Simulation summary

Formula	Space group	Theory	Coherence length without defects [nm]	London penetration depth without defects in r2SCAN [nm]	Product of λ and the phonons' mean square energy in r2SCAN [meV²]	Logarithmic mean energy of the phonons that couple in r2SCAN [meV]
Ti4CN	P21/c	r2SCAN	2007	65	556	32.7